DFT results

Compound; Symmetry; Case; Functional; Remark; Result
Na3HgF6; R3; -; HSE12s; without LO-TO splitting; maximum zone-center phonon frequency (no LO-TO splitting) 421 cm-1
TiIrCoGe; I-4m2; +2% uniaxial strain along [001]; r2SCAN; -; "strain energy Es 4.136 meV/atom; longitudinal stress in uniaxial tension (+) or compression (−) 5.036 GPa"
Mg2O4Pt; Imma; -; HSE06; -; calculated minimum direct band gap 2.898 eV
AsLaPd; Pnma; in the YPdAs lattice; r2SCAN; -; "avg. NN distance rNN 2.686 Å; mean La-site bond distance (CN = 11) 3.079 Å"